DFT results

Calculations on In2AgNi3Au2 [#21] with r2SCAN yield a formation energy of 0.00 eV per atom.
With PET-OMAD-S+D3(BJ) (machine-learned potential), we obtain for BaRbSbCl6 [#149] (remark: doubtful: it relaxed to a cell whose proportions differ from the given one's by over 8%) a formation energy of -1.76 eV per atom.
With PBEsol, we obtain for ordered ScTe0.5S0.5 [#160] a formation energy of -1.65 eV per atom.
With vdW-DF3-opt1, we obtain for TaWPd6 [Cmmm] a formation energy of -0.30 eV per atom.
Calculations on GeSe2O8 [#12] with PBEsol+D3(BJ) yield a formation energy of -0.75 eV per atom.
Calculations on Sr2Mg4BiSb3 [Amm2] with PBEsol+D3(BJ) yield a formation energy of -0.65 eV per atom.
With optB88-vdW, we obtain for ordered W0.375Mo0.625 [#229] a formation energy of 0.00 eV per atom.
Calculations on WZrNb [#74] with r2SCAN+SOC yield a formation energy of 0.34 eV per atom.